{"compound": "AlN(10-10) surface with each top-layer Al capped by one NH2 and each top-layer N by one H", "system": "band of the symmetric N-H stretch of weakly hydrogen-bonded NH2 bonded to Al (2 modes per cell) at the reacting site before the step N-H* + N-Hf(NH2)3* → (N)2Hf(NH2)2* + NH3 (earlier: HfCl4 binds at N-H and loses Cl as HCl, then NH3 replaces the grafted group's Cl with NH2, releasing HCl (three times)), 0.9 nm² cell", "method": "PBEsol", "remark": "not checked against measurements; another conformer than in r2SCAN+rVV10; rough, from few k-points", "infrared intensity (per cell, summed over both in-plane directions) [km/mol]": 100}
{"compound": "Li_Hf in a-Hf41Si11N48", "system": "mean over sites", "method": "PBEsol on r2SCAN geometries", "remark": "not checked against measurements; a learned potential made the glass; sites were chosen for an easy hop of the host's atom", "binding energy to a neighbouring Hf vacancy (positive if they attract) [eV]": -0.70, "barrier to hop into a neighbouring Hf vacancy [eV]": 0.20, "activation energy of the vacancy hop relative to Hf's own (barrier difference less binding) [eV]": -1.07}
{"compound": "isolated P adatom on W(211)", "method": "r2SCAN+rVV10", "remark": "this method missed its lab check on barriers; the program warned about an electronic state; the slab's magnetism may be an artefact", "hopping diffusion barrier in the easiest direction [eV]": 0.652, "hopping diffusion barrier in the second easiest direction [eV]": 1.153}
{"compound": "SiH4 adsorbed on the Si-terminated CoSi2(111) surface pre-covered by 5.4 Co nm⁻²", "system": "1.12 nm² cell", "method": "rev-vdW-DF2", "remark": "an adsorbed state may be short-lived; it may split as it lands", "net Bader charge on the adsorbate [e]": -0.08, "work function change on adsorption [eV]": 0.14, "highest harmonic wavenumber of the adsorbate [cm-1]": 2122}
{"compound": "cubic diamond (C)", "system": "Be–Sn defect pair (Be_C–Sn_C), in its lowest form at each charge", "method": "HSE06", "change in formation energy at a hydrostatic volume change of -1.5% (charge -1, Fermi level at the valence band top) [meV]": 792, "change in formation energy at a hydrostatic volume change of +1.5% (charge -1, Fermi level at the valence band top) [meV]": -778, "change in formation energy at -2% biaxial strain in the (001) plane in the most favourable orientation (charge -1, Fermi level at the valence band top) [meV]": 1698, "change in formation energy at +2% biaxial strain in the (001) plane in the most favourable orientation (charge -1, Fermi level at the valence band top) [meV]": -2089, "change in formation energy at -1% strain under uniaxial stress along [110] in the most favourable orientation (charge -1, Fermi level at the valence band top) [meV]": 331, "change in formation energy at +1% strain under uniaxial stress along [110] in the most favourable orientation (charge -1, Fermi level at the valence band top) [meV]": -586}
{"compound": "diffusion of the pair of substitutional B and a vacancy on Si sites along the coincidence interface of Si-terminated NiSi2(111) with O-terminated α-quartz SiO2(0001)", "system": "matched at 7:4 surface cells, rotated by 19.1°, SiO2 strained by 2.4% and 2.4%", "method": "PBEsol", "remark": "the same calculation in r2SCAN missed its lab check; an idealized interface", "segregation energy from the same defect in bulk NiSi2 (negative if bound) [eV]": -0.76}
{"compound": "amorphous HfOF2", "system": "ligand transfer F* + Al(CH3)3 → CH3* + AlF(CH3)2, which hands CH3 to a top Hf atom (originally bonded to 6 F), 1.39 nm² cell", "method": "ωB97M-V//r2SCAN+rVV10", "remark": "not checked against measurements; one site of one small amorphous model", "energy of the most strongly bound state found (relative to the separated reactants) [eV]": -2.19, "reaction energy (from the most strongly bound state found to the separated products) [eV]": 2.38}
{"compound": "4H-SiC", "space_group": "P63mc", "system": "Cl on C's site next to interstitial H, on the hexagonal site of C, net spin 0 μB at charge 0 and 1 μB at charge -1", "method": "DD-r2SCAN", "remark": "a lower electronic state was found; depends on the cell's size; such values missed their lab check", "vertical photoionization energy (electron release from charge -1) [eV]": 1.11, "vertical emission energy if radiative (hole capture at charge -1) [eV]": 2.40}
{"compound": "bare monoclinic HfO2(-111)", "system": "S atom (in F3S; bonded to 3 F, and to O of the surface) of reacted SF4 (split into F3S (on Hf and O) and F (on Hf)), coverage 0.76 per nm²", "method": "HSE06 ΔSCF on r2SCAN+rVV10 geometries", "remark": "not checked against measurements; other products may be lower; less sure, as electrons probably drifted into a level that the hole pulls down", "core-level S 2p3/2 binding-energy shift (relative to S bonded to 4 F in gaseous SF4) [eV]": -2.65}
{"compound": "MFM capacitor of tetragonal (P4mm) KNbO3 (001) with its Ru-terminated RuAl(001) top and bottom electrodes shorted", "system": "16 cation planes thick, ending in NbO2 below and KO above, CsCl-type RuAl strained to fit the film, abrupt single-domain model", "method": "r2SCAN+rVV10", "remark": "not checked against measurements; the electrode is strained by up to 5.8%", "energy difference between the polarities (polarized up minus down) [J/m²]": 0.08}
{"compound": "bare Pt(111) surface", "system": "surface Pt atom (bonded to 9 Pt, and to C of the adsorbate; 0.3 Å above the adsorbate-free surface's top heavy atom) beside the adsorbed product of the step SiMe3* → SiMe2* + Me* (earlier: SiMe3(NMe2) dissociates at its bond to NMe2), coverage 0.94 per nm²", "method": "r2SCAN+rVV10", "remark": "the program warned about the relaxation's electronic state; the product may have lower forms", "shortest bond length Pt-Pt [Å]": 2.72, "longest bond length Pt-Pt [Å]": 2.97, "bond length Pt-C (to the adsorbate) [Å]": 2.05}
{"compound": "ordered Hf0.5Zr0.5O2", "space_group": "Pc", "system": "vacancy–H defect pair (V_O–H_i), on the O site with 2 Hf + 1 Zr neighbours at a mean 2.11 Å, net spin 0 μB at charge +3 and 1 μB at charge +2", "method": "HSE06", "remark": "one charge is never the lowest (negative U); the pair isn't bound at some charges; from an extrapolated curve; such barriers missed their lab check, and real ones can be far lower", "classical capture barrier from the configuration-coordinate curves (electron capture at charge +3) [eV]": 0.13}
{"compound": "the gas-phase dissociative electron attachment e⁻ + NbO(OH)(OiPr)2 → NbO(OiPr)2⁻ + OH", "method": "PBE0-D3(BJ)//ωB97X-D3(BJ)", "remark": "not checked against measurements", "thermochemical threshold energy at 0 K [eV]": 4.26}
{"compound": "H2F3⁻ attack on a Si(CH3)2(NH2)-NHSiH3 cluster representing SiCN with Si–N bond rupture in aqueous medium", "system": "3 further explicit waters, etchant at 1 mol/L, associative path", "method": "r2SCAN-D4/SMD//B3LYP-D4", "remark": "this method missed its lab check", "Gibbs energy of the third intermediate relative to the separated reactants (adduct, 25 °C) [kJ/mol]": -19.8, "Gibbs energy of the product complex relative to the separated reactants (25 °C) [kJ/mol]": -64.1}
{"compound": "O vacancy capturing one H in amorphous In-W-O (In:W = 5:1)", "system": "mean over sites", "method": "HSE06 (relaxed in HSE06) + transition-state theory with r2SCAN prefactors", "remark": "a learned potential made the glass; not checked against measurements; in r2SCAN it would probably ionise first at some sites", "log10 of the lowest-barrier hop's rate per second (charge +1, from H on metal to a hydroxyl, at 100 °C)": -1.5, "log10 of the lowest-barrier hop's rate per second (charge +1, from H on metal to a hydroxyl, at 250 °C)": 2.6, "log10 of the lowest-barrier hop's rate per second (charge +1, from H on metal to a hydroxyl, at 400 °C)": 5.0}
{"compound": "Mo3Si", "space_group": "Pm-3n", "system": "unsupported nanowire of diameter 0.59 nm with its axis along [111], made, 16 atoms per repeat, as Mo12Si4", "method": "RPBE on rescaled r2SCAN geometries", "remark": "this method missed its lab check on elements' work functions; counted from a Fermi level inside its gap", "work function [eV]": 3.66}
{"compound": "clean β-Ga2O3 (010) surface", "system": "ordered monolayer of the sulfonic acid C12H26O3S (R-SO3H → RSO3* + H*, R = dodecyl, H* on a surface anion), 2.91 molecules per nm², 2 per cell", "method": "BEEF-vdW on rev-vdW-DF2 geometries", "remark": "this kind of calculation missed its lab check; such changes were mostly too negative", "change in work function on coating (the step in the vacuum level, with no band bending) [eV]": -0.41}
{"compound": "pristine Mo(110)", "system": "band of the C-H stretch of CH3 bonded to In and Mo (the lower in wavenumber of 2 such; one mode per cell) at the reacting site after the step InMe3 → InMe2* + Me*, 1.1 nm² cell", "method": "PBEsol", "remark": "the product may have lower forms", "mean length of the stretching bonds [Å]": 1.165}
{"compound": "Ca-Sn co-doped wurtzite AlN with 25% Ca and 25% Sn on the cation sites", "system": "stress-free, one quasi-random Al24Ca12Sn12N48 cell, uniform polarization reversal through the layered hexagonal structure", "method": "PBEsol", "remark": "the same calculation in r2SCAN+rVV10 missed its lab check; real films switch at far lower fields", "intrinsic coercive field from the path's steepest slope (forward) [MV/cm]": 21.0, "intrinsic coercive field from the path's steepest slope (backward) [MV/cm]": 18.0}
{"compound": "wurtzite GaN", "space_group": "P63mc", "system": "As on N's site next to Fe on Ga's site, charge 0, spin 5/2, about C3v symmetry, nucleus: Ga with 4 N at 1.96 to 1.97 Å, 5.62 Å from the atom with the most spin", "method": "PBEsol on HSE06 geometries", "quadrupole coupling eQVzz/h of ⁶⁹Ga [MHz]": 5.11, "net spin on the atom (in its Voronoi cell) [electrons]": 0.006}
{"compound": "PbSnSSe in SnS-type monolayer form, Sn and Se up, Pb and S down", "system": "in a form with the polar displacement along the diagonal, on its own relaxed lattice", "method": "r²SCAN", "remark": "not checked against measurements", "energy relative to the polar form [meV per 4-atom cell]": 4.48}
{"compound": "perovskite SrZrO3 with 1 In_Zr and 1 Ta_Zr substitutions in 8 formula units", "system": "lowest arrangement found, stress-free, space group P-1, pseudocubic axes a ≤ b ≤ c", "method": "PBEsol on r2SCAN+rVV10 geometries", "remark": "not checked against measurements", "mean Born effective charge of O along a [e]": -2.75, "mean Born effective charge of O along b [e]": -2.76, "mean Born effective charge of O along c [e]": -2.77}
{"compound": "the reaction SiFI3* → SiFI2* + I* on Si-terminated Mo5Si3(110)", "method": "harmonic transition-state theory on rev-vdW-DF2", "remark": "this method missed its lab check on barriers", "log10 of the forward rate constant in s⁻¹ (200 °C)": 10.8, "log10 of the forward rate constant in s⁻¹ (300 °C)": 11.1, "log10 of the forward rate constant in s⁻¹ (400 °C)": 11.3, "log10 of the backward rate constant in s⁻¹ (300 °C, per site at unit coverages)": -7.2, "log10 of the reaction probability per collision from the gas (300 °C)": -0.1}
{"compound": "amorphous In2O3", "system": "O atom (bonded to 3 In; to 4 In without the defect; 3.04 Å from the defect) at interstitial H (charge -1; as a hydroxyl; nearest metals In at 2.6 Å, In at 2.7 Å, In at 2.7 Å, In at 2.7 Å and In at 2.9 Å)", "method": "HSE06 on r2SCAN geometries", "remark": "such values missed their lab check; a learned potential made the glass; it may ionize in a larger cell; metals trap two of the electrons, and in HSE06 such forms are almost never as stable as charge +1", "quadrupole coupling C_Q of ¹⁷O [MHz]": 5.21}